Calculated properties

crystal  space group  case  method  result
Hf5CuSn3  P6_3/mcm  +1% biaxial strain parallel to (0001)  SevenNet-0 (machine-learned potential)  atomic volume 20.9 Å³/atom
V4Pb4O13  P1  -  r2SCAN  magnetization M 0.00 μB per atom